Crystal; Symmetry; Theory; Result
KCeAlS₄ (potassium cerium aluminum sulfide); P2₁/m; r2SCAN+rVV10; "a-axis electron effective mass 17 m_e; me*[010] 36 m_e"
CsCrMoF₆ (cesium chromium molybdenum fluoride); C2/c; r2SCAN+U; magnetization M 0.0 Bohr magnetons per atom